Calculated properties

crystal & system & theory & remark & result \\
\hline
low-density amorphous InGaZnO₄ (mass density 4.75 g/cm³) containing an O_i defect & at a site where it rests at charge 0 as a peroxide ion, with O bonded to Ga at 1.84 Å, and O bonded to Zn at 1.90 Å, In at 2.18 Å & HSE06 (relaxed in HSE06) & a learned potential made the glass; not checked against measurements, and a related check on crystals missed; one site in one model & effective correlation energy U -0.77 eV \\
interstitially incorporated H close to where the SiO₂ film meets the 4H-SiC(11̄00) substrate & 5.6 Å into the amorphous SiO2 from interface 2, bonded to 1 O at charge +1, bonded to 1 Si at charge -1 & HSE06 hybrid DFT & one site in one model; the H stays a proton, with its electrons on the stack's own atoms; this method missed its lab check & effective correlation energy U (charge 0) -1.14 eV \\